Calculated properties

* tetragonal LuAg4 (space group I4/m), crystal structure from r2SCAN: PBEsol mean Fermi velocity 7.79 ×10⁵ m/s
* O interstitial in an amorphous Ga-Zn mixed oxide (Ga:Zn = 5:1 by moles of metal), at a site where it rests at charge 0 as a peroxide ion, with O bonded to Ga at 1.94 Å, Ga at 2.27 Å, and O bonded to Ga at 1.92 Å, Zn at 2.25 Å, Ga at 2.32 Å: HSE06 (relaxed in HSE06) (remark: a learned potential made the glass; not checked against measurements, and a related check on crystals missed; one site in one model) transition level below conduction band (0/-1) 1.89 eV, transition level below conduction band (-1/-2) 1.86 eV, transition level above valence band (0/-2) 1.54 eV, transition level above valence band (0/-1) 1.52 eV, transition level above valence band (-1/-2) 1.55 eV
* reaction SiCl* + H* → HCl* + Si* on Ru/Si-terminated CsCl-type RuSi(110): r2SCAN+rVV10//rev-vdW-DF2 (remark: not checked against measurements) reaction energy (each species adsorbed separately) 1.61 eV
* amorphous HfO2 with 6.7 OH/nm², reaction aniline → aniline* (which only swaps a proton with the surface), lateral cell area 1.19 nm², under 10 Pa of gas: transition-state theory on ωB97M-V//r2SCAN+rVV10 (remark: r2SCAN+rVV10 missed its lab check on sticking probabilities; one patch of a glass that a learned potential made; the saddle may be that of another motion; the step only swaps a proton, and leaves the molecule whole; with estimated vibrations) Arrhenius activation energy of the reaction from the adsorbed state (250 °C) 1.17 eV, log10 of the rate constant of the reaction from the adsorbed state in s⁻¹ (250 °C) 1.8, log10 of the forward rate per site in s⁻¹, ignoring the reverse reaction (250 °C) 1.0
* SiOCH model surface of methylated a-SiO2 (2.8 Si-CH3/nm², 1.4 OH/nm²), CF3C2H4SH adsorbed, lateral cell area: 1.45 nm²: r2SCAN+rVV10 (remark: one patch of a glass that a learned potential made; the slab may have a lower form) change in the cell's dipole moment on adsorption (positive if its positive end points outward) -0.06 e Å, zero-point correction to the adsorption energy 0.03 eV, harmonic entropy of adsorption (250 °C, 1 bar) -177 J/(mol K)
* amorphous InGaZnO4 with a low mass density of 4.75 g cm⁻³, O atom (bonded to 2 Ga and 1 Zn; 3.43 Å from the defect) at an O vacancy (charge +2; the missing O was bonded to 3 In; nearest metals In at 2.2 Å, In at 2.3 Å, In at 2.6 Å, Ga at 3.3 Å and Zn at 3.7 Å): r2SCAN (remark: such values missed their lab check; a learned potential made the glass; includes a lasting rearrangement of the glass) quadrupole coupling C_Q of ¹⁷O 5.86 MHz, field-gradient asymmetry η 0.31
* magnesium interstitial in amorphous In2O3, charge q = +2, average of all cells: HSE06 on r2SCAN geometries (remark: not checked against measurements; a learned potential made the glass) barrier to migrate 10 Å from its lowest site 2.01 eV
* orthorhombic Hf0.5Zr0.5O2 MIM structure (W(001) electrodes, O excess of 6.0 atoms/nm²), W atom (bonded to 1 O at 2.16 Å and 10 W at 2.73 to 3.28 Å; bonded to the added O; 3.1 Å into the electrode from the electrode's outer plane that the polarization points towards) at interstitial O (3.0 Å into the electrode from the electrode's outer plane that the polarization points towards) in a stack: PBEsol ΔSCF on r2SCAN geometries (remark: atoms' shifts narrowly missed their lab check; one small model of the interface; the stack has a lower, rebuilt form) core-level W 4f7/2 binding energy (from the Fermi level, calibrated to one measured line) 31.39 eV, core-level W 4f binding-energy shift (relative to the mean line inside the electrode without the defect) 0.34 eV, initial-state part of the W 4f shift (relative to the mean line inside the electrode without the defect) 0.41 eV, final-state (screening) part of the W 4f shift (relative to the mean line inside the electrode without the defect) -0.07 eV